Computed values

WC predicts that Co₃PtGeSi₃ [R3] has an electronic DOS in a window of about ±0.4 eV centered on the Fermi energy of 0.394 states/eV per atom.
PBE gives a Cl-on-O substitution (next to 1 Hf and 1 Ta) in barium hafnium tantalum oxide (Ba₂HfTaO₆) [P4/mmm] (1/18 substitution) an electronic DOS in a window of about ±0.4 eV centered on the Fermi energy of 0.204 states/eV per atom.
LDA+U gives ordered HfMo₀.₅W₀.₅O₅ [Cm] (remark: doubtful: the average over energy may be far from the value at the Fermi level itself, and can even change the other way) an electronic DOS in a window of about ±0.4 eV centered on the Fermi energy of 0.026 states/eV per atom.
PBEsol predicts that intermetallic KPb₂ [Fd3̄m] has an electronic DOS in a window of about ±0.4 eV centered on the Fermi energy of 0.391 states/eV per atom.
PBE gives Cd substituting for Li in LiZnSb [Pmmn] (under +0.5% of biaxial strain in the (100) plane, 1 in 8) an electronic DOS in a window of about ±0.4 eV centered on the Fermi energy of 0.150 states/eV per atom.
LDA gives inverse Heusler Mn₂CoSi [F4̄3m] an electronic DOS in a window of about ±0.4 eV centered on the Fermi energy of 0.783 states/eV per atom and a maximum spin magnetic moment on a single atom of 2.432 μB.
r²SCAN predicts that L10 silver antimony ditelluride has an electronic DOS in a window of about ±0.4 eV centered on the Fermi energy of 0.407 states/eV per atom.
r²SCAN gives intermetallic IrCo₃ [P6̄m2] an electronic DOS in a window of about ±0.4 eV centered on the Fermi energy of 0.904 states/eV per atom, a spin polarisation near the Fermi level of -49.00 % and a maximum spin magnetic moment on a single atom of 1.965 μB.
PBE+D3(BJ) predicts that a neutral vacant La site in LaB₄C₂ [Amm2] (28 atoms per supercell) has an electronic DOS in a window of about ±0.4 eV centered on the Fermi energy of 0.065 states/eV per atom.
rev-vdW-DF2 gives a neutral H interstitial defect in ordered W₀.₅Mo₀.₅Te₂ [P2₁/m] (24 atoms per supercell) an electronic DOS in a window of about ±0.4 eV centered on the Fermi energy of 0.327 states/eV per atom.
PBE gives Pt4SiGe3 [Pm] an electronic DOS in a window of about ±0.4 eV centered on the Fermi energy of 0.261 states/eV per atom.
LDA gives a neutral vacant S site (next to 2 Ge and 1 Sn) in ordered Sn₀.₂₅Si₀.₂₅Ge₀.₅SSe [Pm] (24 atoms per supercell) (remark: doubtful) an electronic DOS in a window of about ±0.4 eV centered on the Fermi energy of 0.142 states/eV per atom.
PBEsol gives a neutral N interstitial in Ti2AlCu [P4/mmm] (32-atom cell) an electronic DOS in a window of about ±0.4 eV centered on the Fermi energy of 0.894 states/eV per atom.
PBE predicts that a neutral vacant Zn site in Mg₆Zn₂BN [P4/mmm] (40 atoms per supercell) has an electronic DOS in a window of about ±0.4 eV centered on the Fermi energy of 0.378 states/eV per atom.
PBEsol predicts that Ga substituting for Si in MnP-type PdSi [Pnma] (25% Ga) has an electronic DOS in a window of about ±0.4 eV centered on the Fermi energy of 0.241 states/eV per atom.
r²SCAN gives VAl [P4/mmm] an electronic DOS in a window of about ±0.4 eV centered on the Fermi energy of 0.673 states/eV per atom.
PBEsol predicts that intermetallic TlAg [Pm3̄m] (remark: doubtful) has an electronic DOS in a window of about ±0.4 eV centered on the Fermi energy of 0.344 states/eV per atom and a ΔH_mix from the Im3̄m end members Tl and Ag of 125.1 meV per atom.
vdW-DF-C09 gives ordered AuBr₀.₅I₀.₅ [Amm2] an electronic DOS in a window of about ±0.4 eV centered on the Fermi energy of 0.182 states/eV per atom.
PBE+D3 predicts that a neutral Zn vacancy in Au2ZnSiO4 [P-3m1] (32-atom cell) (remark: doubtful) has an electronic DOS in a window of about ±0.4 eV centered on the Fermi energy of 0.657 states/eV per atom.
LDA+SOC predicts that a Si-on-Sb substitution in half-Heusler magnesium silver antimonide (1/8 substitution) has an electronic DOS in a window of about ±0.4 eV centered on the Fermi energy of 0.168 states/eV per atom.
PBE gives a N-on-O substitution (next to 2 Fe) in Sr₂FeO₃Cl [P4/nmm] (16.7% N doping) an electronic DOS in a window of about ±0.4 eV centered on the Fermi energy of 0.265 states/eV per atom, a spin polarisation near the Fermi level of -14.82 %, a total spin moment ms of the cell of 8.341 μB and a maximum spin magnetic moment on a single atom of 3.595 μB.
optB86b-vdW gives intermetallic WOs₂Al [Fm3̄m] (remark: doubtful) an electronic DOS in a window of about ±0.4 eV centered on the Fermi energy of 0.654 states/eV per atom.
r²SCAN gives a Cr-on-Ir substitution in iridium(IV) oxide (IrO₂) [Pa3̄] (1/8 substitution) (remark: doubtful: the cells may be in different spin or electronic states, so their differences needn't come from the stated change) an electronic DOS in a window of about ±0.4 eV centered on the Fermi energy of 0.430 states/eV per atom and a total spin moment ms of the cell of 2.245 μB.
PBE gives neutral Ta on the Hf site in hafnium tantalum carbide (HfTaC₂) [R3̄m] (28 atoms per supercell) an electronic DOS in a window of about ±0.4 eV centered on the Fermi energy of 0.278 states/eV per atom.